DFT results

Q: What does HSE06 give for V_O with added N near the a-HfO2/a-In3GaZn2O8 interface (0.5 Å into the amorphous In3GaZn2O8 from interface 2) (remark: one site in one model; a metastable level; the glass itself may hold the carrier; the defect moves or rebonds away from this site; includes a wider rearrangement of the stack; this method missed its lab check)?
A: The transition level above valence band of amorphous In3GaZn2O8 (+5/+4) is 1.87 eV.